gas-phase ion-pair formation e⁻ + GeH3(NMe2) → GeH3⁻ + NMe2⁺ + e⁻ by ωB97M-V//ωB97X-D3(BJ) (remark: not checked against measurements; a ground state's spin is unsure; the ion is taken intact, though it has a lower isomer) → 0 K thermochemical threshold energy 10.17 eV
formation of the WF2Cl3⁺/F⁻ ion pair in electron collisions with free WF3Cl3 molecules by ωB97M-V//ωB97X-D3(BJ) (remark: not checked against measurements) → 0 K thermochemical threshold energy 9.41 eV